| Crystal | Space group | Method | Cell volume per atom [Å³/atom] |
|---|---|---|---|
| TiP2O7 | P21 | DFT-PBE | 13.6 |